Simulation summary

Ag substituting for Ti at the unstable stacking fault for 1/3[1̄21̄0] slip on (101̄0) in Ti (space group P6₃/mmc) was studied in RPBE on r2SCAN geometries (remark: not checked against measurements), where its segregation energy at the site closest to the fault plane (negative = bound) equals -0.016 eV and its E_seg at the most stable site near the fault, negative for binding equals -0.211 eV.